## ordered Ca<sub>2</sub>In<sub>0.5</sub>Ga<sub>0.5</sub> (space group C2/c)
r2SCAN results
Ga–Ga nearest-neighbor distance: 3.02 Å
closest Ca–Ga contact distance: 3.07 Å
closest Ca–In contact distance: 3.30 Å